DFT results

Q: What does DFT-HSE06 give for PdSnS4 [No. 12]?
A: The calculated band gap is 1.13 eV.

Q: What does r2SCAN+rVV10 give for Sn3P4 [R-3m]?
A: The calculated band gap is 0.00 eV.

Task: estimate the DFT-HSE06 result for RbAg3Br6 [No. 1].
Answer: calculated band gap 0.00 eV

Task: estimate the DFT-HSE06 result for AuSb(PO4)2 [No. 12].
Answer: calculated band gap 2.88 eV

Q: What does DFT-HSE06 give for La2YAs3 [No. 164]?
A: The calculated band gap is 0.00 eV.

Q: What does DFT-HSE06 give for Ba2Ru3O8 [C2/m]?
A: The calculated band gap is 1.93 eV.

Task: estimate the DFT-HSE06 result for C22H26O6S [Amm2].
Answer: calculated band gap 3.82 eV

Q: What does DFT-HSE06 give for Ba(IO3)2·H2O [No. 15]?
A: The calculated band gap is 5.21 eV.

Q: What does DFT-HSE06 give for Tl3Cr2PuSe6 [No. 12]?
A: The calculated band gap is 0.00 eV.

Task: estimate the DFT-HSE06 result for Cs2KRh(CN)6 [No. 14].
Answer: calculated band gap 7.16 eV

Task: estimate the r2SCAN+rVV10 result for KThPt2Sb2 [No. 164].
Answer: calculated band gap 0.00 eV

Q: What does r2SCAN+rVV10 give for Li2CuAt3 [No. 9]?
A: The calculated band gap is 2.01 eV.

Task: estimate the r2SCAN+rVV10 result for TlMgSbI6 [No. 149].
Answer: calculated band gap 2.28 eV

Q: What does DFT-HSE06 give for LiBa4W2N7 [No. 13]?
A: The calculated band gap is 3.02 eV.

Q: What does DFT-HSE06 give for Ca2ScTaN4 [P2/m]?
A: The calculated band gap is 0.83 eV.

Q: What does DFT-HSE06 give for AgSbSeS [No. 160]?
A: The calculated band gap is 1.63 eV.